Simulation summary

| compound | space group | system | method | result |
|---|---|---|---|---|
| FeCoGaAl | Pmmm, #47 | - | DFT-r2SCAN | electrons per atom (filled shells, Fe 3d) 7.0; band centre from the Fermi level (filled shells, Fe 3d) -2.12 eV; electrons per atom (filled shells, Co 3d) 8.0; band centre from the Fermi level (filled shells, Co 3d) -1.97 eV; electrons per atom (filled shells, Ga 4s) 1.1; band centre from the Fermi level (filled shells, Ga 4s) -7.75 eV |
| Sr8As5Te | I-4 | - | r2SCAN+rVV10 | resistivity times mean free path along worst axis 54.8 ×10⁻¹⁶ Ω m² |
| SrNpO2(SeO3)2 | P-1, #2 | 237Np Mössbauer effect | DFT-r2SCAN | isomer shift against NpAl2 (Np) -47 mm/s |
| AgMn5Br12 | C2/m | - | r2SCAN+U+rVV10 | energy above hull 11 meV/atom; density 4.60 g/cm³ |
| NiCuZnGa | F-43m, #216 | - | DFT-r2SCAN | formation energy -0.2 eV per atom |
| C14H16B2FeO4 | C2/m, #12 | - | r2SCAN+rVV10 | density 1.70 g/cm³ |
| Ca6Zn2Al | Immm | - | DFT-r2SCAN | formation energy -0.2 eV per atom |
| La2AuZn4Si3 | P-4m2 | - | DFT-r2SCAN | volume 19 Å³ per atom |